With r²SCAN molecular dynamics, we obtain for a struck O lattice atom in InGaZnO4 (indium gallium zinc oxide) (layered Ga/Zn-ordered structure (b < a < c), PKA bonded to 2 Ga and 2 Zn, 182-atom supercell at 0 K, recoil along [0.73 1 0.09], 38° from aiming at a bonded neighbour, passing 0.5 Å from the O atom 3.2 Å ahead, one trajectory after a 15.7 eV recoil) (remark: may be off, as a trajectory didn't conserve energy well; may depend on the k-points and the cell's size) a potential energy increase ΔU with respect to the ideal lattice after 313.27 fs of 9.18 eV and a potential energy increase ΔU with respect to the ideal lattice after 470.76 fs of 8.29 eV. Calculations on an O vacancy (charge -1; spin moment 1 μB; 0.6 Å into the amorphous SiO2 from the interface; nearest its centre are Si at 1.4 Å, Hf at 1.9 Å and O at 2.1 Å) in a stack of monoclinic HfO2(001) slab supported on non-crystalline SiO2 with PBEsol on HSE06 geometries (remark: atoms' shifts narrowly missed their lab check; one small model of the interface) yield a defect-induced ΔE_B(O 1s) (initial state, one atom 2.9 Å from the defect center, lower of 2 distinct values there) of -0.34 eV, a defect-induced O 1s XPS binding energy shift in the initial-state approximation for the one atom of the higher-valued of 2 types located 2.9 Å from the center of the defect of 0.97 eV, an initial-state contribution to the defect-induced Si 2p binding-energy shift of an atom 3.2 Å from the defect's center of 0.22 eV, an initial-state contribution to the defect-induced Si 2p binding-energy shift of an atom 3.3 Å from the defect's center of -0.27 eV, an initial-state contribution to the defect-induced O 1s binding-energy shift of an atom 3.7 Å from the defect's center of -0.05 eV and an initial-state contribution to the defect-induced Hf 4f binding-energy shift of an atom 3.7 Å from the defect's center of -0.40 eV. Calculations on the surface reaction SiHCl3(ad) → SiCl3(ad) + H(ad) on the Si termination of C54-TiSi2(111) in the presence of 8.8 preadsorbed Br atoms per nm² (surface cell area 1.36 nm²) with harmonic transition-state theory on r²SCAN+rVV10//rev-vdW-DF2 (remark: the same calculation in rev-vdW-DF2 missed its lab check on clean surfaces' barriers; the surface itself rearranges; the layer has a lower arrangement that the search missed; the search may have missed a lower arrangement of the layer; may include a further rebuilding of the surface; the layer is metastable; may be too fast, as any rise to the separated fragments isn't counted) yield a log10 of the forward rate coefficient in s⁻¹ at 200 °C of -5.8, a log10 of the forward rate coefficient in s⁻¹ at 300 °C of -2.5 and a log10 of the forward rate coefficient in s⁻¹ at 400 °C of -0.1. With r²SCAN+rVV10//rev-vdW-DF2, we obtain for atomic I adsorbed on Ni/Si-terminated NiSi(111) precovered with 1.3 iPr-amd per nm² (1.54 nm² cell, iPr-amd: N,N'-diisopropylacetamidinate) (remark: the same calculation in rev-vdW-DF2 missed its lab check on clean surfaces; the layer rearranges into a higher form than its reference, and a lower one may exist) an adsorption energy E_ads (negative = bound) of -2.74 eV. With r²SCAN+rVV10, we obtain for the band of the antisymmetric Si-O stretch of O bonded to two Si (one mode per cell) at the reacting site after the step O-SiMe3* + SiCl4 → O-SiCl3* + SiMe3Cl (earlier: SiMe3(NMe2) binds at O-H and loses NMe2 as HNMe2) on low-cristobalite SiO2(101) (single-silanol coverage: 4.9 nm⁻²) (cell area 1.6 nm²) (remark: the product may have lower forms) a d_avg of the bonds involved in the stretching mode of 1.612 Å and a bond-parallel Cartesian force constant k_∥ between the two bonded atoms of 27.6 eV/Å². Calculations on bond scission in Ir(CH2CHCH2)3* to give Ir(CH2CHCH2)2* and CH2CHCH2* on Ir(211) with a pre-existing CO adlayer of density 7.7 nm⁻² (surface cell area 1.82 nm²) with harmonic transition-state theory on rev-vdW-DF2 (remark: this method missed its lab check on clean surfaces' barriers; may be too fast, as any rise to the separated fragments isn't counted) yield a log10 of the forward rate coefficient in s⁻¹ at 200 °C of 8.8, a log10 of the forward rate coefficient in s⁻¹ at 300 °C of 9.4 and a log10 of the forward rate coefficient in s⁻¹ at 400 °C of 9.8. Calculations on a C atom (bonded to N and 2 C; one of 2 alike) of intact adsorbed benzotriazole on clean Ge(100)-p(2×2) with buckled dimers (coverage 0.78 × 10¹⁴ cm⁻²) with r²SCAN ΔSCF on r²SCAN+rVV10 geometries (remark: its lab check passed, but had no case like this; less sure, as electrons probably drifted into a level that the hole pulls down) yield a C 1s binding energy (referenced to the vacuum level of the adsorbate-free surface, calibrated to one measured line) of 291.34 eV. Calculations on the reaction CH3CH2OH* → CH3CH2O* + H* on Mo(110) precovered with 4.5 N(CH3)2 per nm² (1.12 nm² cell) with r²SCAN+rVV10//rev-vdW-DF2 (remark: the same calculation in rev-vdW-DF2 missed its lab check on clean surfaces' barriers; the layer rearranges into a higher form than its reference, and a lower one may exist; it binds differently on the clean surface) yield a TS energy shift, covered minus clean surface, gas-referenced of 0.68 eV. With HISS + one-dimensional multiphonon theory with HSE06 coupling, we obtain for Bi on Zr's site in monoclinic ZrO2 (P21/c) (net spin 0 μB at charge +1 and 1 μB at charge 0) (remark: one charge is never the lowest (negative U); from an extrapolated curve; other routes probably dominate; such values missed their lab check badly, and real capture can be far faster) a σ_n(T = 300 K) for direct multiphonon capture of an electron at a defect of charge +1 of 7.3e-21 cm². With HISS, we obtain for an N vacancy with added H near the interface of Si3N4 on the polar faces of GaN (1.4 Å into the GaN from interface 1, the Ga face, (0001), of GaN against Si3N4) (remark: one site in one model; the defect moves or rebonds away from this site; the passivant doesn't stay bonded at the defect; its depth differs with its charge; not checked against measurements) a H binding energy at fixed charge state q = -1 (free-atom reference, positive = bound) of 2.15 eV and a binding energy relative to an isolated H atom with the Fermi level at the conduction band minimum of GaN (positive = bound) of 2.27 eV. With optB86b-vdW on r²SCAN geometries, we obtain for lanthanum replacing niobium in Nb4N3 (I4/mmm, #139) (lowest-energy inequivalent site, rich limits bounded by the elemental phases or spontaneous vacancy formation, competing compounds not considered) (remark: not checked against measurements) a heat of solution of bulk lanthanum at the Nb-rich limit of 1.67 eV and a heat of solution of bulk lanthanum at the N-rich limit of -0.34 eV. With optB88-vdW//rev-vdW-DF2, we obtain for the reaction Rh(EtCp)(chd)* → Rh(cyclo[C(CHCH3)CHCHCHCH])(chd)* + H* on Rh(211) (chd: 1,3-cyclohexadiene) (remark: the same calculation in rev-vdW-DF2 missed its lab check; an adsorbate's ring lies on the surface, and has nearly left its metal) an intrinsic activation energy of the surface step, from the adsorbed reactant of 0.81 eV. With rev-vdW-DF2 on r²SCAN+rVV10 geometries, we obtain for the reaction Zr-O + NH3 → Zr-NH2 + H-O of one molecule with one Zr-O bond in amorphous ZrSiO4 (at one 2.19 Å bond picked as typical, with the attacked Zr bonded to 7 O, and the leaving O to 1 Si and 2 Zr at angles of 102° and 105° to the bond) (remark: barely checked against measurements; a learned potential made the glass; other bonds change too; probably about 0.2 eV too low, to judge by coupled cluster on molecules; the search is unsure in glasses with a metal; includes the molecule's move from another atom, where it may react more easily; leaves out any barrier to the bond's final parting) an activation energy relative to the molecule's lowest-energy state next to the bond of 1.58 eV. Calculations on an O atom (bonded to 4 In; 3.55 Å from the defect) at two interstitial H from a split H2 (charge 0; as one H on metal and a hydroxyl; the metals nearest to either H are In at 1.9 Å, In at 2.0 Å, In at 2.5 Å, In at 2.6 Å and In at 2.7 Å) in a-In–Ga–Zn–O with cation ratio In:Ga:Zn = 10:1:1 with HSE06 on r²SCAN geometries (remark: such values missed their lab check; a learned potential made the glass) yield a ¹⁷O quadrupolar coupling constant C_Q of 1.84 MHz. With hybrid DFT (HSE06), we obtain for Nb-on-Hf substitutional defect near the amorphous HfO2/amorphous InGaZn4O7 heterointerface (0.8 Å into the amorphous HfO2 from interface 1, at a site bonded to 5 O, Fermi level at the VBM of amorphous InGaZn4O7, against bcc Nb and hcp Hf) (remark: one site in one model; includes a wider rearrangement of the stack; a hybrid's energy for a metal is a doubtful reference; not checked against measurements) a defect formation energy in charge state +1 of -1.26 eV. With hybrid DFT (HSE06), we obtain for magnesium replacing copper in cuprite red copper oxide (spin-polarized, total moment 0 μB at charge state +1 and 1 μB at charge state 0) (remark: it has rearranged away from the named sites; from an extrapolated curve; such barriers missed their lab check, and real ones can be far lower) an E_b,n (classical, CC diagram, q = +1 before capture) of 0.40 eV. With harmonic transition-state theory on r²SCAN+rVV10//rev-vdW-DF2, we obtain for cyclo[CH(SiI)CHCHCHCH]* -> cyclo[CH(Si)CHCHCHCH]* + I* on Si-terminated Mo5Si3(110) (remark: the same calculation in rev-vdW-DF2 missed its lab check on barriers; the barrier may be far too high, as the path may not begin at the reactant's lowest pose) a log10 of the reverse rate constant in s⁻¹ at 300 °C, per site at unit coverages of 2.2. Calculations on an ordered monolayer of the carboxylic acid C12H25NO2 (R-COOH → RCOO* + ½ H2, R = 11-aminoundecyl) on clean nickel (111) surface (2-molecule cell, 5.5 molecules/nm²) with r²SCAN+rVV10 on rev-vdW-DF2 geometries (remark: not checked against measurements; uncertain by about 0.2 μB) yield a Δμ_spin of the ferromagnetic slab (coated − uncoated) of 0.0 μB per molecule. Calculations on the product complex of the gas-phase protolysis TaH2(CH3O)Cp2 + CH3OH → TaH(CH3O)2Cp2 + H2 (singlet) with ωB97X-D3(BJ) yield a Ta-H bond length (bond that breaks during the reaction) of 4.30 Å, a Mayer bond order (MBO) of the Ta–H bond cleaved during the reaction of 0.00, a H-O bond length (bond that breaks during the reaction) of 2.43 Å, a Mayer bond order (MBO) of the H–O bond cleaved during the reaction of 0.00, a d(Ta–O) for the bond formed by the reaction of 2.00 Å and a Ta-O Mayer bond order (bond formed by the reaction) of 0.93. With HSE06 ΔSCF on r²SCAN+rVV10 geometries, we obtain for a C atom (in C2H6N; bonded to 3 H and N; one of 2 alike) of reacted Sn(NMe2)4 (split into C6H18FN3Sn (with F from the slab, with no bond to the surface) and C2H6N (on Si)) on F-covered Si(100)-p(2×1) with all dimers doubly occupied (one F per dimer Si) (coverage 0.85 × 10¹⁴ cm⁻²) (remark: its lab check passed, but had no case like this; other products may be lower) a C 1s binding energy (referenced to the vacuum level of the adsorbate-free surface, calibrated to one measured line) of 291.16 eV. Calculations on a ferroelectric o-phase (Pca21) HfO2 (111) layer between two grounded Ru (0001) contacts (6 cation planes thick, hcp Ru strained to fit the film, abrupt single-domain model, polarization counted from cubic fluorite, with 1/2 O removed and 1/2 N added for each outermost cation at its top interface, polarized toward the top interface, at the interface that the polarization points toward) with r²SCAN+rVV10 (remark: not checked against measurements) yield a distance between the film's outermost cation plane and the first electrode plane of 2.60 Å, an interface-plane rumpling on the electrode side of 0.15 Å, a σ_Bader (electrode half next to the interface) of 0.42 e/nm², an average atoms-in-molecules (AIM) charge q(N) of the film's outermost nitrogen of -1.34 e, an average atoms-in-molecules (AIM) charge q(O) of the film's outermost oxygen of -1.29 e and a maximum N–cation rumpling at the film's termination (positive for N outward) of 1.24 Å. Calculations on the etch step HF(g) → F (on 1 Y) + H (on 1 O) (HF splitting its H-F bond, starting over Y and O) on bixbyite-structure Y2O3(111) fluorinated to 9.3 F per nm² (1.94 nm² surface cell) with HSE06-D3(BJ)//r²SCAN+rVV10 (remark: not checked against measurements; the surface has many forms, and lower ones may exist) yield an adsorption energy of the unreacted molecule (negative = exothermic) of -0.70 eV and an E(product) − E(separated reactants) of -1.52 eV. Calculations on the reaction Co(tmeda)Cl2* → Co(tmeda)Cl* + Cl* on Co/Si-terminated CoSi(100) precovered with 10.2 H per nm² (1.56 nm² cell, tmeda: tetramethylethylenediamine) with harmonic transition-state theory on rev-vdW-DF2 (remark: this method missed its lab check on clean surfaces' barriers; may be too fast, as any rise to the separated fragments isn't counted) yield a log10 of the forward rate coefficient in s⁻¹ at 200 °C of 12.9, a log10 of the forward rate coefficient in s⁻¹ at 300 °C of 13.1, a log10 of the forward rate coefficient in s⁻¹ at 400 °C of 13.1 and a log10 of the reactive sticking probability at 300 °C, assuming no blocking by the layer of 0.0. Calculations on an O vacancy near the interface of Al2O3 on In-terminated InAs(001) (3.2 Å into the amorphous Al2O3 from interface 2, the lower cation-terminated (001) face of InAs against Al2O3, at a site bonded to 3 Al) with hybrid DFT (HSE06) (remark: one site in one model) yield a total spin magnetic moment (q = +1) of 1 μ_B, a shortest Al–Al internuclear distance across the vacancy with defect charge q = +1 of 2.96 Å and a highest Hirshfeld atomic spin density, on Al, q = +1 of 0.35 μ_B.